First-principles data

We ran HISS on the H-decorated V_Ga near the SiO2/polar-face GaN interface (3.3 Å into the GaN from interface 1, the Ga face, (0001), of GaN against SiO2) (remark: one site in one model; shallow levels aren't counted; the defect moves or rebonds away from this site; a broken-symmetry spin state) and found that its equilibrium trap charge state with the Fermi level at Ev of GaN is 4 e and its q(EF = E_CBM), GaN is -2 e.
We ran HISS on a V_N–2F complex near the interface of Si3N4 on the polar GaN faces (interface 1 (Si3N4 on Ga-polar GaN(0001)), 1.4 Å into the GaN) (remark: one site in one model; shallow levels aren't counted; the defect moves or rebonds away from this site; a charge that is stable in HSE06 wasn't tried in r2SCAN) and found that its equilibrium trap charge state with the Fermi level at Ev of GaN is 1 e and its q(EF = E_CBM), GaN is -1 e.
We ran TASK on an N vacancy with added F near the interface of Al2O3 on GaN(0001) (4.1 Å into the GaN from interface 1, the Ga face, (0001), of GaN against Al2O3) (remark: one site in one model; shallow levels aren't counted) and found that its equilibrium trap charge state with the Fermi level at Ev of GaN is 2 e and its q(EF = E_CBM), GaN is 0.00 e.